Cs2NaAlF6 in Fm-3m, cubic / DFT-r2SCAN / lattice parameter a 8.598 Å [experimental value: a = 8.628 Å (cubic elpasolite, high-pressure form)]